Simulation summary

| Crystal | Space group | System | Theory | Strain energy [meV per atom] | Average in-plane stress (tensile positive) [GPa] |
|---|---|---|---|---|---|
| ordered Ta0.25Nb0.75P2 | P1 | +2.4% (001) biaxial strain | PET-OMAD-S+D3(BJ) (machine-learned potential) | 14.97 | 6.567 |